## CaPd2Au4 in I4/mmm
HSE06 results
density of states N(E) averaged over approximately E$_F$ ± 0.4 eV: 0.250 states/eV per atom
Hill shear modulus: 31.01 GPa
Hill Young's modulus E$_H$: 85.35 GPa
second-order elastic constant C$_{11}$: 152.2 GPa
second-order elastic constant C$_{12}$: 119.1 GPa
second-order elastic constant C$_{13}$: 75.78 GPa

## AgAuIn$_2$Pd$_2$ in Cm
AM05 results
density of states N(E) averaged over approximately E$_F$ ± 0.4 eV: 0.351 states/eV per atom